First-principles data

Compound & Symmetry & System & Method & Remark & Result \\
\hline
CaLaPdGa (001) surface & Amm2, no. 38 & - & RPBE & on the La side of (001), nearest to Ga & E$_a$(N$_2$(g) dissociative adsorption, RPBE) 0.30 eV; DFT-RPBE N$_2$ dissociation barrier relative to the adsorbed molecule 0.66 eV; transition-state energy E$_{TS}$ for dissociative adsorption of N$_2$ with the RPBE functional 0.30 eV; E$_{ads}$(dissociated N$_2$, adjacent fragments, RPBE) -1.36 eV \\
La2Ru5B4 & Fmmm & (010) surface & RPBE & - & E$_a$(N$_2$(g) dissociative adsorption, RPBE) 1.71 eV; DFT-RPBE N$_2$ dissociation barrier relative to the adsorbed molecule 2.08 eV; ΔE$_{ads}$ of undissociated N$_2$ at the RPBE level -1.13 eV; E$_{ads}$(dissociated N$_2$, adjacent fragments, RPBE) -0.33 eV \\
PrOs2B2 & Fddd & (111) surface & RPBE & on (111), nearest to B and Os & E$_a$(N$_2$(g) dissociative adsorption, RPBE) 0.38 eV; DFT-RPBE N$_2$ dissociation barrier relative to the adsorbed molecule 1.43 eV; transition-state energy E$_{TS}$ for dissociative adsorption of N$_2$ with the RPBE functional 0.38 eV; E$_{ads}$(dissociated N$_2$, adjacent fragments, RPBE) -0.89 eV \\
C15 LaRu$_2$ (111) surface & Fd$\bar{3}$m, no. 227 & - & RPBE & - & E$_a$(N$_2$(g) dissociative adsorption, RPBE) 0.21 eV; DFT-RPBE N$_2$ dissociation barrier relative to the adsorbed molecule 0.69 eV; ΔE$_{ads}$ of undissociated N$_2$ at the RPBE level -0.78 eV; E$_{ads}$(dissociated N$_2$, adjacent fragments, RPBE) -1.68 eV \\